At the DD-PBE0 on HSE06 geometries level, the cobalt interstitial paired with zinc on a lattice site (Co_i–Zn_Si) in Si (charge 0, spin 1/2, about Cs symmetry, nucleus: Si with 3 Si at 2.33 to 2.35 Å, 1 Co at 2.59 Å and 1 Zn at 2.60 Å, 2.59 Å from the atom with the most spin) (remark: the ground state is unsure; may be spin-contaminated) shows a spin density integrated over the atom's Voronoi cell of -0.155 electrons.
According to harmonic transition-state theory on rev-vdW-DF2, the reaction MoH2Cp2* → MoHCp2* + H* on Mo(110) precovered with 11.4 O per nm² (periodic surface cell of 1.75 square nanometres) (remark: this method missed its lab check on clean surfaces' barriers; the layer has a lower arrangement that the search missed; the barrier may be far too high, as the path may not begin at the reactant's lowest pose; the layer rearranges into a higher form than its reference, and a lower one may exist; only an estimate, as no saddle converged; may be too fast, as any rise to the separated fragments isn't counted) has a log10 of the probability of reaction per impinging gas molecule at 300 °C, provided the layer does not block it of 0.0.
According to HISS, Pt replacing one Si atom near the interface of the SiO2/Si(001) stack after H addition (in the silicon, 3.6 Å away from interface 1) (remark: one site in one model; one charge is only metastable; not checked against measurements) has a defect level (-1/-2) above EV of silicon of 1.66 eV.
According to rev-vdW-DF2, SiH3N(CH3)2 adsorbed on the Si-terminated Mo3Si(110) surface precovered with 8.9 Si atoms/nm² (periodic surface cell of 1.35 square nanometres) has a smallest bond length between N of the adsorbate and Si of the surface of 1.97 angstrom, a longest C-N bond length in the adsorbate of 1.50 angstrom, a N-Si bond length of the adsorbed species of 1.86 angstrom and a longest Si-H bond length in the adsorbate of 1.49 angstrom.
At the r2SCAN+rVV10 level, methanol on clean Nb(110) (0.81 intact molecules per nm²) (remark: at best metastable, as a reacted form is lower in r2SCAN+rVV10) shows a sum of the net atomic Bader charges over the adsorbate of -0.09 e and a ΔWF on adsorption of -0.72 eV.
According to r2SCAN on HSE06 geometries, B on Mg's site next to Ti on Mg's site in MgO [Fm-3m] (charge +1, spin 1, about C1 symmetry, nucleus: Mg with 5 O at 2.01 to 2.10 Å, 3.05 Å from the atom with the most spin) (remark: the isotropic part lacks core polarization) has an A_iso(²⁵Mg) of -1.33 MHz and a ²⁵Mg axial hyperfine parameter b (A∥ = a + 2b) of -0.33 MHz.
According to rev-vdW-DF2, CH3 adsorbed on Al-terminated RuAl(100) precovered with 1.9 chd per nm² (1.61 nm² cell, chd: 1,3-cyclohexadiene) (remark: this method missed its lab check on clean surfaces) has an E_ads (negative if bound) of -2.38 eV.
At the harmonic transition-state theory on optB88-vdW//rev-vdW-DF2 level, the elementary step H2O* → OH* + H* on the Si-precovered (15.8 per nm²) Si-terminated PtSi(011) surface, axes b < a < c (periodic surface cell of 1.58 square nanometres) (remark: the same calculation in rev-vdW-DF2 missed its lab check on clean surfaces' barriers; the surface itself rearranges; the search may have missed a lower arrangement of the layer) shows a log10 k_fwd (s⁻¹) at 200 °C of 12.3, a log10 k_fwd (s⁻¹) at 300 °C of 12.3, a log10 k_fwd (s⁻¹) at 400 °C of 12.3 and a log10 of the reaction probability per gas-surface collision at 300 °C of -1.1.
At the r2SCAN ΔSCF on r2SCAN+rVV10 geometries level, a C atom (in C6H15InN; bonded to 2 H, C and In) of the adsorbed product of the step O-H* + InMe2(dmp) → O-InMe(dmp)* + CH4 (dmp = 3-dimethylaminopropyl) on hydroxylated wurtzite ZnO(0001) (5.6 bridging OH/nm²) (adsorbate coverage of 0.92 per nm²) (remark: its lab check passed, but had no case like this; the slab has an unscreened polarization field; the slab's own field lowers the top's lines by roughly 0.2 eV against the substrate's; the product may have lower forms) shows a binding energy Eb of the carbon 1s level with respect to the vacuum level of the surface without adsorbates (calibrated to one measured line) of 287.19 eV.
At the transition-state theory on r2SCAN+rVV10 level, the reaction Zn-O + CH3OH → Zn-OCH3 + H-O of one molecule with one Zn-O bond in non-crystalline Zn2SiO4 (for cleavage of one typical Zn–O bond of length 2.11 Å, Zn center bound to 4 O, departing O bound to 1 Si and 3 Zn, angles at O of 83°, 85° and 125° to the bond) (remark: not checked against measurements; a learned potential made the glass; other bonds change too; may be several orders of magnitude too high; the search is unsure in glasses with a metal; includes the molecule's move from another atom, where it may react more easily; a higher saddle may lie on the way; no tunnelling or back reaction) shows a log10 rate coefficient (s⁻¹, molecule already at the bond, 25 °C) of 0.8.
According to r2SCAN-D4//ωB97X-D3(BJ), the gas-phase dissociative ionization e⁻ + LaH(iPr)2 → LaH(iPr) + iPr⁺ + 2 e⁻ (remark: not checked against measurements) has a thermochemical threshold at 0 K of 9.72 eV.
According to r2SCAN, orthorhombic Pmc2₁ MgZnO2 with W at 1.3×10²¹ cm⁻³ on 6.25% of Mg sites (chemically ordered alloy, neutral supercell dopants, host r2SCAN lattice constants, m site symmetry, SOC neglected) (remark: not checked against measurements; another form is close in energy, and other methods may prefer it) has a calculated band center of the majority-spin W d states within the gap relative to E_VBM of 2.48 eV, a calculated lower band edge of the majority-channel W d gap level with respect to the VBM of 2.21 eV, a calculated top of the majority-spin W d level in the gap above the valence band edge of 2.66 eV, an occupation of the in-gap W d level in the majority-spin channel of 100 % and a share on W of the majority-spin W d level in the gap of 65 %.
At the r2SCAN+rVV10 level, Al 6-atom cluster supported on TiN(111) with a complete F layer occupying the next layer of N sites (minimum-energy configuration found, non-reacted with the surface) (remark: this method missed its lab check; the intact adatom is only metastable; a larger cell may hold a lower, longer shape; rests on an intact structure that is metastable against reacting with the surface; an idealized termination) shows an energy cost of splitting off one atom as an isolated adatom of 1.94 eV.
At the rev-vdW-DF2 level, OH adsorbate on a clean TaC(100) substrate (0.78 intact molecules per nm²) (remark: the same calculation in r2SCAN+rVV10 missed its lab check) shows an adsorption energy E_ads (negative = exothermic) of -4.11 eV.
At the G0W0@ωB97X-D3(BJ)//ωB97X-D3(BJ) level, gaseous GeCl4(NH3) (name: amminetetrachlorogermanium) shows an ionisation energy of occupied level 1, counted from the highest, degenerate levels grouped of 11.0 eV, an ionisation energy of occupied level 2, counted from the highest, degenerate levels grouped of 11.6 eV, an ionisation energy of occupied level 3, counted from the highest, degenerate levels grouped of 11.9 eV, an ionisation energy of occupied level 4, counted from the highest, degenerate levels grouped of 11.9 eV, an ionisation energy of occupied level 5, counted from the highest, degenerate levels grouped of 12.4 eV and an ionisation energy of occupied level 6, counted from the highest, degenerate levels grouped of 14.3 eV.
According to r2SCAN, an O atom (bonded to 3 In; 3.13 Å from the defect) at interstitial H (charge +1; as a hydroxyl; nearest metals In at 2.4 Å, In at 2.6 Å, In at 2.7 Å, In at 2.9 Å and In at 3.0 Å) in amorphous In2O3 (a-In2O3) (remark: not checked against measurements; a learned potential made the glass; without the cell's charged background, about 0.2 eV higher per unit of positive charge; with the core hole its sign may differ) has an O 1s binding energy shift in the initial-state approximation, relative to the O mean in the pristine film of 0.17 eV and a defect-induced initial-state shift in the O 1s binding energy of the same atom of 0.04 eV.
According to ωB97M-V//ωB97X-D3(BJ), the gas-phase insertion MoHCp(CO)3 + SiF2 → Mo(SiHF2)Cp(CO)3 has an Eckart tunneling correction factor for the highest transition state at 100 °C of 1, an Eckart tunneling correction factor for the highest transition state at 200 °C of 1, an Eckart tunneling correction factor for the highest transition state at 300 °C of 1 and an Eckart tunneling correction factor for the highest transition state at 400 °C of 1.
According to HSE06, Mo on Ti's site in tetragonal SrTiO3 [I4/mcm] (charge 0, spin 1, about C4h symmetry, nucleus: O with 1 Ti at 1.88 Å, 1 Mo at 2.02 Å and 4 Sr at 2.78 to 2.80 Å, 2.02 Å from the atom with the most spin, mean of 2 alike) (remark: some of the distortion may be the host's own) has a ¹⁷O HFC principal value Aii (lowest in magnitude) of 2.46 MHz, a ¹⁷O A-tensor eigenvalue of intermediate magnitude of 2.46 MHz, a ¹⁷O A-tensor eigenvalue of largest magnitude of 5.81 MHz and a core spin-polarisation contribution to A_iso(¹⁷O) of 0.85 MHz.
According to HSE06, Sr on Zr's site in monoclinic ZrO2 [P21/c] (net spin 1 μB at charge +1 and 0 μB at charge 0) (remark: the same atoms are lower as another defect; such energies were too low in their lab check) has a vertical optical emission energy, conduction band to defect, charge +1 before capture of 2.99 eV.
According to HSE06 on r2SCAN geometries, an O atom (of a hydroxyl; neighbours Zn at 2.09 Å (which has 3 O), In at 2.33 Å (6 O), In at 2.35 Å (6 O); H at 0.982 Å; 0.98 Å from the defect) at interstitial H (charge -1; as a hydroxyl; nearest metals Zn at 2.4 Å, Zn at 2.6 Å, In at 2.7 Å, In at 2.8 Å and In at 2.8 Å) in non-crystalline In-Zn oxide of metal composition In:Zn = 2:1 (remark: such values missed their lab check; a learned potential made the glass; it may ionize in a larger cell; metals trap two of the electrons, and in HSE06 such forms are almost never as stable as charge +1) has a C_Q(¹⁷O) of -5.12 MHz and an asymmetry ηQ of the quadrupole coupling tensor of 0.38.
At the DD-PBE0 on r2SCAN geometries level, a single Ir interstitial in a-C:H with 36% H content (q = -1, EF = Eg/2 above the VBM, average of the lowest-energy sites of all cells) (remark: not checked against measurements; the glass is a bond-switching model) shows a solution energy relative to a free Ir atom of -4.07 eV.
According to LAK on r2SCAN geometries, an O atom (bonded to 2 In, 1 Ga and 1 Zn; 2.57 Å from the defect) at interstitial H (charge -1; as H on metal; nearest metals In at 1.8 Å, Zn at 1.9 Å, Ga at 2.3 Å, In at 2.6 Å and In at 3.5 Å) in amorphous In-Ga-Zn oxide (In:Ga:Zn = 2:3:1) (remark: such values missed their lab check; a learned potential made the glass; usually not the lowest form at this charge; includes a lasting rearrangement of the glass) has a C_Q(¹⁷O) of -1.78 MHz.
According to RPBE//rev-vdW-DF2, the reaction CoCp(CO)2* → Co(CO)2* + (Cp)* on Co/Si-terminated CoSi(100) precovered with 5.1 CH3 per nm² (periodic surface cell of 1.56 square nanometres) (remark: DFT didn't follow the whole path) has a transition-state level on the energy profile, with the gas-phase reactant as zero of 1.46 eV.
At the r2SCAN-D4//ωB97X-D3(BJ) level, the gas-phase dissociative ionization e⁻ + La(OH)(OEt)2 → La(OH)(OEt) + OEt⁺ (rearranged) + 2 e⁻ (remark: not checked against measurements) shows a thermochemical threshold at 0 K of 10.80 eV.
At the ωB97M-V//r2SCAN+rVV10 level, the etch step *Zn + *SH + HCl(g) → *Zn-Cl + H2S(g) (HCl turning SH into H2S; once the site has reacted with 1 HCl) on adsorbate-free zinc-blende ZnS(110) surface (in-plane supercell area: 1.22 nm2) (remark: not checked against measurements; a barrierless path may exist; the product is barely a minimum) shows a reverse barrier from the adsorbed products of 0.10 eV.
According to r2SCAN+rVV10 with HSE06 band edges, potassium replacing cadmium (K_Cd) in hexagonal CdSe (μ_K − μ_K(elemental) = 0 eV, μ_Cd − μ_Cd(elemental) = 0 eV) (remark: not converged with the cell's size; not checked against measurements) has a formation energy at the VBM for charge state +1 of 0.92 eV, a formation energy at the VBM for charge state -1 of 1.37 eV and a defect formation enthalpy with the Fermi energy at midgap of 0.58 eV.
At the r2SCAN ΔSCF on r2SCAN+rVV10 geometries level, a C atom (bonded to 3 H and C; one of 4 alike) of intact adsorbed (di-sec-butylamino)silane on clean Cu(111) surface (adsorbate coverage of 1.14 per nm²) (remark: its lab check passed, but had no case like this; the hole is probably overscreened in this small cell) shows a BE(C 1s) relative to the Fermi edge with single-line experimental calibration of 285.08 eV.
At the r2SCAN+rVV10 level, tetragonal (P42/nmc) Hf0.5Zr0.5O2 with La on 6.25% of the cation sites and Ta on 6.25% of the cation sites (clamped to the polar phase's (001) plane at +2% biaxial strain, in its own lowest orientation, one quasi-random Hf14Zr14La2Ta2O64 cell) (remark: this method missed its lab check; the tetragonal cell is distorted, and is tetragonal only on average) shows a mean static dielectric constant at fixed strain of 19.8, a clamped static out-of-plane κ for a fourfold axis lying in the film plane of 21.6, a lowest principal static dielectric constant at constant strain of 14.4, a median principal value of the static relative permittivity tensor, constant strain of 22.2 and a greatest principal value of the static relative permittivity tensor at zero strain change of 22.7.
At the rev-vdW-DF2 level, Hf(cyclo[CCHCHCHCH])Cl adsorbed on Hf/N-terminated HfN(100) shows a Bader net charge Q_ads of -0.58 e, a work function shift on adsorption at 1 adsorbate per 1.03 nm² of 0.66 eV and a highest harmonic wavenumber of the adsorbate of 3127 cm^-1.
At the rev-vdW-DF2 level, the H2O(a) + O(a) → 2 OH(a) step at the rhodium (100) surface (remark: this method missed its lab check; the saddle is mainly another motion than the bond's breaking; the top lies below the separated reactants or products) shows an activation barrier from reactants adsorbed at infinite separation of -0.07 eV.
According to RPBE ΔSCF on r2SCAN+rVV10 geometries, a surface Ir atom (bonded to H and 9 Ir; level with the adsorbate-free surface's top heavy atom; one of 3 alike) beside the adsorbed product of the step OMe* → H2C=O* + H* (earlier: OMe is adsorbed alone) on clean Ir(111) surface (adsorbate coverage of 0.98 per nm²) (remark: the product may have lower forms) has a BE(Ir 4f7/2) relative to the Fermi edge with single-line experimental calibration of 60.36 eV and a XPS chemical shift of Ir 4f7/2 from the substrate component of -0.45 eV.
At the r2SCAN level, C on As's site next to interstitial H in zinc-blende AlAs [F-43m] (charge 0, C3v symmetry, local vibrational mode: the 8th highest of 9, mostly of atoms other than the defect's H and C, in a phonon gap) (remark: its lab check passed, but had no case like this) shows a wave number within the harmonic approximation of 290 cm^-1.